DFT results

compound & symmetry & method & energy of formation [eV/atom] \\
\hline
rhombohedral HgAsP & R3m & DFT-LDA & 0.11 \\
cubic LiScPdGe & P-43m & r2SCAN meta-GGA & -0.54 \\